Cu3In2AlO6 [C2/m] was studied in DFT (PBEsol), where its calculated smallest valence-to-conduction band gap at the same k-point equals 1.301 eV.

Within DFT (PBEsol), AuLi3Se2 [Cmme] (remark: doubtful) is found to have a hole effective mass (harmonic mean over directions) of 1.756 mₑ.

Within DFT (r2SCAN), Mg2ZnSe2S [Cmc21] is found to have a volume per atom of 23.8 A^3/atom.

Ti4WC5 [R-3m] (-1% uniaxial strain along [0001]) was studied in DFT (PBEsol), where its N(E) within ~0.2 eV of EF equals 0.254 states/eV per atom, its strain energy equals 1.538 meV atom⁻¹ and its uniaxial tensile stress (negative in compression) equals -4.638 GPa.

Within DFT (PBEsol), TiMoN2 [P-6m2] is found to have a lowest optical-branch frequency at the BZ center (negative for an imaginary mode) of 246.7 cm-1.

In experiments on VO2 (P42/mnm), the formation enthalpy is -713 kJ/mol (tetragonal). rutile VO2 [P4_2/mnm] was studied in DFT (PBE), where its formation enthalpy equals -2.37 eV atom⁻¹.

TlGaS2 [P-6m2] was studied in r2SCAN+D3(BJ)-ATM+SOC, where its formation enthalpy equals -0.50 eV atom⁻¹.

Within GLLB-SC, ordered PbTi0.5Hf0.5O3 [P4/mmm] (remark: doubtful) is found to have a me* of 0.98 mₑ.

Within DFT-LDA, AlPO4 [I-4] (-0.75% biaxial strain in the (001) plane) is found to have a me* of 0.56 mₑ.

In experiments on unstrained Fe0.5Ni0.5 (alloy, Fm-3m), the saturation moment per atom is 1.56 μB (single crystal, 300 K, disordered, volume magnetization). L10 NiFe [P4/mmm] (+1% uniaxial strain along [100]) was studied in DFT-LDA, where its magnetic moment per atom equals 1.50 Bohr magnetons per atom.

Within PET-MAD-S 1.6+D3(BJ) (machine-learned potential), ordered InTe0.25Se0.625S0.125 [P3m1] is found to have a shear modulus (VRH average) of 14.61 GPa, a VRH Young's modulus of 37.29 GPa, a single-crystal elastic constant C11 of 64.57 GPa, a single-crystal elastic constant C12 of 21.65 GPa, a single-crystal elastic constant C13 of 12.37 GPa and a single-crystal elastic constant C33 of 38.67 GPa.

Within DFT (PBEsol), Si3Ge2Sn [P3m1] is found to have a single-crystal elastic constant C44 of 42.17 GPa, a νH of 0.229, a calculated Vickers hardness (empirical relation) of 7.225 GPa, a speed of sound (longitudinal, polycrystalline) of 5.707 km/s, an isotropic aggregate VS of 3.385 km/s and an elastic Debye temperature θD of 392.0 K.

Within DFT (r2SCAN), Sn2PbSi [R3m] is found to have a volume per atom of 32.7 A^3/atom.

Within DFT (PBEsol), HfWO4 [I-4m2] is found to have a ρ of 9.521 g/cm³, a mean nearest-neighbour distance of 2.014 Å, a unit-cell parameter a of 4.012 Å, a unit-cell edge length c of 9.241 Å and an avg. NN distance at the W site (6 neighbors) of 2.027 Å.

Within rVV10, TiCoCl6 [R3] is found to have a magnetic moment per atom of 0.38 Bohr magnetons per atom.

Within DFT (PBEsol), Nb2TaN3 [P-6m2] is found to have a formation enthalpy of -1.33 eV atom⁻¹.

Within DFT (PBEsol), Ge3Si2C [Imm2] is found to have a N(E) within ~0.2 eV of EF of 0.092 states/eV per atom.

TaNb2CN2 [P3m1] was studied in DFT-LDA, where its N(E) within ~0.2 eV of EF equals 0.409 states/eV per atom.

Ba3Cu2As4 [C2/m] was studied in PET-OMat-S (machine-learned potential), where its incompressibility equals 38 GPa.

Within GFN1-xTB (tight binding), ordered Sn0.125Si0.875 [Pm] (+1.5% biaxial strain in (100), no Poisson relaxation) (remark: without LO-TO splitting) is found to have a top zone-centre optical mode of 446 cm-1.

Sn2Mo2N5F5 [Pm] (+2.25% shear, axes [001] and [010]) was studied in DFT (PBEsol) (remark: doubtful: the cells may differ in a second way, such as a distortion that only some of them made, so their differences needn't come from the stated change), where its mean nearest-neighbour distance equals 1.917 Å, its minimum first-shell coordination distance d_min of Sn equals 1.946 Å and its distance from tin to the furthest atom in its first coordination sphere equals 2.395 Å.

Within optB86b-vdW, CoNi2Si6 [Immm] is found to have a N(E) within ~0.2 eV of EF of 0.163 states/eV per atom.

Within DFT (PBE), Lu4Co7Ge6 [Im-3m] is found to have a volume per atom of 15.1 A^3/atom.

Within DFT (r2SCAN), YScInN3 [P3m1] is found to have a volume per atom of 12.9 A^3/atom.

Within HSE06@PBE, InAl2PAs2 [Imm2] is found to have a calculated band-gap energy of 1.99 eV.

InNiO3 [P6_3/mmc] was studied in DFT (PBEsol) (remark: doubtful: it includes the strain energy of another functional's geometry), where its formation enthalpy equals -1.18 eV atom⁻¹.

Within WC, V2InC [P6_3/mmc] (+3% biaxial strain parallel to (0001)) is found to have a N(E) within ~0.2 eV of EF of 0.809 states/eV per atom.

Within SevenNet-0 (machine-learned potential), Mg2Zn3O5 [R3m] (at 4 GPa) is found to have a volume per atom of 12.0 A^3/atom.

Within DFT (r2SCAN), MgZnHf2O6 [R3] (-1.6% biaxial strain in the (0001) plane) is found to have a volume per atom of 11.2 A^3/atom.

MnP-type CrP (+1.5% biaxial strain parallel to (001)) was studied in PET-OMat-S (machine-learned potential), where its strain energy equals 5.488 meV atom⁻¹ and its ⟨σ∥⟩ (tension positive) equals 4.595 GPa.

HfZrNb2N4 [Pmm2] was studied in DFT (r2SCAN), where its unit-cell parameter a equals 3.063 Å, its unit-cell edge length b equals 5.515 Å, its unit-cell edge length c equals 5.309 Å, its ρ equals 9.474 g/cm³, its mean nearest-neighbour distance equals 2.232 Å and its minimum first-shell coordination distance d_min of Nb equals 2.239 Å.

ordered Sc0.25In0.25Al0.5N [P2/m] (-1% biaxial strain parallel to (001)) was studied in DFT (PBE), where its volume per atom equals 10.2 A^3/atom.